Calculated properties

Calculations on cubic HfMnIrGe (F4̄3m) (fixed TiMnIrGe cell) with r²SCAN yield a mean nearest-neighbour distance of 2.585 angstrom and an average distance from the Hf site to its 8 nearest neighbors of 2.585 angstrom.

With HSE, we obtain for orthorhombic MgCdSe₂ (Amm2) (fixed MgCdTe₂ cell) a mean nearest-neighbour distance of 2.684 angstrom and an average distance from the Se site to its 4 nearest neighbors of 2.736 angstrom.

Calculations on orthorhombic In₂S₂Te (Immm) (fixed Sc₂S₂Te cell) with r²SCAN yield a mean nearest-neighbour distance of 2.638 angstrom and an average distance from the In site to its 6 nearest neighbors of 2.689 angstrom.

With GGA-PBEsol, we obtain for Mn2Co3In (Cmmm) (on the lattice of Mn2Co3Al) a mean nearest-neighbour distance of 2.367 angstrom and an average distance from the In site to its 14 nearest neighbors of 2.625 angstrom.

With r²SCAN, we obtain for orthorhombic Nb₂WCo₄Ag (Pmmm) (fixed Nb₂WCo₄Ni cell) a mean nearest-neighbour distance of 2.524 angstrom and an average distance from the Ag site to its 12 nearest neighbors of 2.690 angstrom.

With r²SCAN, we obtain for rhombohedral CsLaS₂ (R3̄m) (under biaxial strain of +1.6% in the (112̄0) plane, other dimensions fixed) a mean nearest-neighbour distance of 3.105 angstrom, a smallest first-neighbour distance of lanthanum of 2.938 angstrom and a maximum distance from La to its first-shell neighbors of 2.957 angstrom.

Calculations on monoclinic Na₂FeGeS₄ (C2) (magnetic ordering: 120° spiral) with GGA-PBEsol yield a mean nearest-neighbour distance of 2.384 angstrom.

Calculations on hexagonal ZnTe (P6₃mc) (under biaxial strain of +2% in the (0001) plane, other dimensions fixed) with r²SCAN yield a mean nearest-neighbour distance of 2.668 angstrom, a smallest first-neighbour distance of tellurium of 2.662 angstrom and a maximum distance from Te to its first-shell neighbors of 2.687 angstrom.

With GGA-PBEsol, we obtain for triclinic Mn₃Fe₆Ni₄Pd₂ (P1̄) (fixed Mn₃Fe₆Co₂Ni₄ cell) (remark: doubtful) a mean nearest-neighbour distance of 2.389 angstrom and an average distance from the Pd site to its 12 nearest neighbors of 2.479 angstrom.

With r²SCAN+rVV10, we obtain for monoclinic MnRuBr₆ (C2/m) (under biaxial strain of -2.4% in the (010) plane, other dimensions fixed) a mean nearest-neighbour distance of 2.487 angstrom, a smallest first-neighbour distance of bromine of 2.436 angstrom and a maximum distance from Br to its first-shell neighbors of 2.697 angstrom.

Calculations on tetragonal BaZrO₃ (I4/mcm) with r²SCAN (remark: doubtful: two programs disagree under PBEsol) yield a mean nearest-neighbour distance of 2.266 angstrom.

With r²SCAN, we obtain for monoclinic Ca₂ZrPbO₆ (P2₁/c) (fixed Sr₂ZrPbO₆ cell) a mean nearest-neighbour distance of 2.197 angstrom and an average distance from the Ca site to its 8 nearest neighbors of 2.654 angstrom.